CdI2-type SiS2 | HSE06+D3 | calculated band gap: 2.3 eV
Ba2 S6 Sn1 Zr1 (Pmn21) | HSE06 hybrid DFT | calculated band gap: 2.2 eV